Calculations on Mo on Al's site in YAG (Y3Al5O12) (Ia-3d) (on the 16a site with 6 O neighbours at a mean 1.92 Å) with r²SCAN (remark: this charge state isn't settled) yield a Bader charge on Mo for defect charge state q = -1 of 1.66 e.
With r²SCAN, we obtain for molybdenum on the magnesium site in normal spinel magnesium aluminium oxide a Bader charge on Mo for defect charge state q = +4 of 2.79 e, a Bader charge on Mo for defect charge state q = +3 of 2.52 e, a Bader charge on Mo for defect charge state q = +2 of 2.22 e, a Bader charge on Mo for defect charge state q = +1 of 1.84 e, a Bader charge on Mo for defect charge state q = 0 of 1.37 e and a Bader charge on Mo for defect charge state q = -1 of 0.82 e.
Calculations on an interstitial molybdenum atom in hafnon (hafnium(IV) silicate) with r²SCAN yield a Bader charge on Mo for defect charge state q = +6 of 2.82 e, a Bader charge on Mo for defect charge state q = +5 of 2.51 e, a Bader charge on Mo for defect charge state q = +3 of 1.83 e, a Bader charge on Mo for defect charge state q = +2 of 1.44 e, a Bader charge on Mo for defect charge state q = +1 of 1.03 e and a Bader charge on Mo for defect charge state q = 0 of 0.54 e.
With r²SCAN, we obtain for Mo on Ge's site in diamond-cubic Ge (Fd-3m) a Bader charge on Mo for defect charge state q = 0 of 0.55 e.
Calculations on an interstitial molybdenum atom in ferroelectric lithium metaniobate with r²SCAN (remark: the guest may have taken a host atom's site) yield a Bader charge on Mo for defect charge state q = +6 of 2.90 e, a Bader charge on Mo for defect charge state q = +5 of 2.63 e, a Bader charge on Mo for defect charge state q = +4 of 2.34 e and a Bader charge on Mo for defect charge state q = +3 of 2.02 e.
With r2SCAN+rVV10, we obtain for an interstitial molybdenum atom in gallium(III) antimonide-I (remark: this charge state isn't settled) a Bader charge on Mo for defect charge state q = +2 of 0.51 e.
With r2SCAN+rVV10, we obtain for interstitial Mo in AlSb (F-43m) a Bader charge on Mo for defect charge state q = +2 of 0.09 e, a Bader charge on Mo for defect charge state q = +1 of -0.19 e and a Bader charge on Mo for defect charge state q = 0 of -0.48 e.
Calculations on molybdenum on the arsenic site in diarsenic triselenide (As<sub>2</sub>Se<sub>3</sub>) (C2/m, No. 12) (4i site, CN = 6 (Se), mean d = 2.68 Å) with r2SCAN+rVV10 (remark: this charge state isn't settled) yield a Bader charge on Mo for defect charge state q = +3 of 1.37 e, a Bader charge on Mo for defect charge state q = +1 of 1.29 e, a Bader charge on Mo for defect charge state q = 0 of 1.21 e and a Bader charge on Mo for defect charge state q = -4 of 1.06 e.
With r²SCAN, we obtain for molybdenum on the aluminum site in ordered Ga<sub>0.125</sub>Al<sub>0.875</sub>N (Cm, No. 8) (atomically ordered alloy, substitution at the 4b Wyckoff site, 4 neighbouring N atoms, average site–N distance 1.89 Å) (remark: this charge state isn't settled) a Bader charge on Mo for defect charge state q = 0 of 1.53 e and a Bader charge on Mo for defect charge state q = -1 of 1.14 e.
Calculations on an interstitial molybdenum atom in ordered Sc<sub>0.125</sub>Al<sub>0.875</sub>N (Cm, No. 8) (chemically ordered alloy) with r²SCAN (remark: this charge state isn't settled) yield a Bader charge on Mo for defect charge state q = +4 of 1.53 e.
Calculations on Mo on B's site in BN (F-43m) with r²SCAN yield a Bader charge on Mo for defect charge state q = +2 of 2.12 e, a Bader charge on Mo for defect charge state q = +1 of 1.83 e, a Bader charge on Mo for defect charge state q = 0 of 1.48 e and a Bader charge on Mo for defect charge state q = -1 of 1.14 e.
With r²SCAN, we obtain for an interstitial molybdenum atom in 3C-gallium monophosphide a Bader charge on Mo for defect charge state q = +2 of 0.79 e, a Bader charge on Mo for defect charge state q = +1 of 0.62 e and a Bader charge on Mo for defect charge state q = 0 of 0.46 e.
With r²SCAN, we obtain for molybdenum on the aluminum site in alpha-aluminum(III) oxide (R-3c, No. 167) a Bader charge on Mo for defect charge state q = -3 of 0.12 e.
With r2SCAN+rVV10, we obtain for Mo on In's site in In3AlAs4 (P-43m) (an ordered alloy) (remark: this charge state isn't settled) a Bader charge on Mo for defect charge state q = 0 of 0.89 e.
With r²SCAN, we obtain for molybdenum on the tin site in rutile tin(IV) oxide a Bader charge on Mo for defect charge state q = +2 of 2.94 e and a Bader charge on Mo for defect charge state q = +1 of 2.68 e.
Calculations on molybdenum on the tungsten site in 2H-tungsten(IV) selenide (P6<sub>3</sub>/mmc, No. 194) with r2SCAN+rVV10 yield a Bader charge on Mo for defect charge state q = 0 of 1.06 e.
Calculations on molybdenum on the gallium site in zinc blende gallium monoarsenide with r²SCAN yield a Bader charge on Mo for defect charge state q = +1 of 0.94 e and a Bader charge on Mo for defect charge state q = -1 of 0.69 e.
Calculations on molybdenum on the tantalum site in ferroelectric lithium metatantalate with r²SCAN yield a Bader charge on Mo for defect charge state q = +1 of 2.91 e, a Bader charge on Mo for defect charge state q = 0 of 2.66 e, a Bader charge on Mo for defect charge state q = -1 of 2.37 e and a Bader charge on Mo for defect charge state q = -2 of 2.05 e.
With r²SCAN, we obtain for an interstitial molybdenum atom in monoclinic zirconium(IV) oxide a Bader charge on Mo for defect charge state q = +6 of 2.69 e, a Bader charge on Mo for defect charge state q = +5 of 2.44 e, a Bader charge on Mo for defect charge state q = +3 of 1.87 e, a Bader charge on Mo for defect charge state q = +1 of 1.20 e and a Bader charge on Mo for defect charge state q = 0 of 0.90 e.
Calculations on molybdenum on the titanium site in cubic strontium titanium trioxide (Pm-3m, No. 221) with r²SCAN yield a Bader charge on Mo for defect charge state q = +2 of 2.88 e, a Bader charge on Mo for defect charge state q = 0 of 2.40 e and a Bader charge on Mo for defect charge state q = -1 of 2.18 e.
With r²SCAN, we obtain for molybdenum on the yttrium site in YAl<sub>3</sub>N<sub>4</sub> (Cm, No. 8) (chemically ordered alloy) a Bader charge on Mo for defect charge state q = +3 of 2.25 e, a Bader charge on Mo for defect charge state q = +2 of 2.01 e and a Bader charge on Mo for defect charge state q = +1 of 1.75 e.